Simulation summary

| Formula | Space group | Method | Lightness in the CIE L*a*b* color space | a* value | CIELAB b* (+ yellow, − blue) | C* (CIELAB color) |
|---|---|---|---|---|---|---|
| monoclinic AgPtSr$_{2}$ | No. 11 | r2SCAN | 74 | 4 | 9 | 10 |
| Y6CO2N2 | C2/m | r2SCAN | 60 | 1 | 7 | 7 |
| cubic CuMoZr$_{2}$ | No. 225 | r2SCAN | 82 | 3 | 12 | 12 |
| tetragonal ZnIr$_{2}$Ge | No. 123 | r2SCAN | 75 | 1 | 0.00 | 1 |